DFT results

| Crystal | Method | Remark | DH_298 (bond dissociation enthalpy) [kJ mol⁻¹] |
|---|---|---|---|
| the gas-phase reaction PtF3 → PtF2 + F | ωB97M(2)//PBE0-D3(BJ) | not checked against measurements; spin-orbit coupling is treated only roughly | 223.8 |